Computed values

crystal  case  functional  shortest bond from adsorbate C to surface Ru [Å]  shortest bond from adsorbate H to surface Ru [Å]  shortest bond from adsorbate O to surface Ru [Å]  longest C-H bond length within the adsorbate [Å]  C-C bond length within the adsorbate [Å]  C-O bond length within the adsorbate [Å]
CH3CHOH adsorbed on Ru(0001) precovered with 2.9 CH2CHCH2 per nm²  1.02 nm² cell  rev-vdW-DF2  2.15  1.95  2.29  1.16  1.52  1.49